Simulation summary

Pb3Co gate on a-ZrO2 / r2SCAN with HSE06 band edges (remark: a learned potential made the glass; doubtful) / hole barrier 3.645 eV
CaAu5 on AlN(0001) / r²SCAN / interface energy 1.12 J/m²
amorphous SiO2/predominantly crystalline HfO2 with an oxide layer of 75% zirconium and 25% sodium / r2SCAN with HSE06's opening (remark: a learned potential made the glass) / calculated slab gap 4.934 eV
cubic K2Pt(110) with an AuCu3-type TmIn3(110) overlayer / r2SCAN+rVV10 / shortest distance across 2.59 Å / interface dipole 2.15 eV
orthorhombic BaPbO3(121) with a hexagonal NbN(10-10) overlayer / r2SCAN+rVV10 (remark: this method failed a lab check: work of separation) / work of separation 1.89 J/m²
hexagonal Mg(0001) contact on tetragonal SrTiN2(001) / r2SCAN+rVV10 with HSE06 band edges (remark: this method failed a lab check: a barrier's change between two metals on one substrate) / electron barrier 0.22 eV / hole barrier 1.70 eV
film of cubic CdF2(110) on tetragonal BaMoO4(001) / r2SCAN+rVV10 with HSE06 band edges / valence offset (film less substrate) -1.81 eV / conduction offset (film less substrate) -2.11 eV
hexagonal TaSi2(0001) with a hexagonal LaGa2(10-11) overlayer / r2SCAN+rVV10 / work of separation 2.47 J/m² / shortest distance across 2.46 Å / contact potential -0.58 eV
ZrB2 in contact with InGaP2(110) / r²SCAN / interface energy 1.29 J/m²
TiO2(110) [P42/mnm] with a cubic CdS(110) overlayer / r2SCAN+rVV10 / work of separation 0.31 J/m² / shortest distance across 2.45 Å / interface dipole 0.55 eV
tetragonal ZrO2(001) with an orthorhombic Nb5B6(010) overlayer / r2SCAN+rVV10 / shortest distance across 2.02 Å / interface dipole -0.46 eV
W(100)–1L-SnSe interface / r2SCAN+rVV10 (remark: the sheet didn't stay whole) / unrelaxed work of separation 4.384 J/m² / spacing 1.804 Å / work function of the contact 4.197 eV / change of vacuum level on adding the sheet 0.358 eV
crystalline W3Tc gate on a-Al2O3, with 4.5 O/nm² at the interface / r²SCAN (remark: a learned potential made the glass) / work function of the parted electrode 5.287 eV / unrelaxed work of separation 2.355 J/m²
FeMo gate on a-ZrO2 / r2SCAN with HSE06 band edges (remark: a learned potential made the glass; doubtful) / hole barrier 3.799 eV
Rh3Te2 in contact with O-terminated diamond(001) / r²SCAN / interface energy -1.56 J/m²
P63/mmc Ti(10-10) on Fm-3m GeTe(100) / r2SCAN+rVV10 (remark: this method failed a lab check: work of separation) / work of separation 3.35 J/m²